First-principles data

Crystal; Space group; Method; Cell volume per atom [Å³ per atom]
NaLi₂Ca₆N₃Te₃; C2/m; PET-OMAD-S+D3(BJ) (machine-learned potential); 19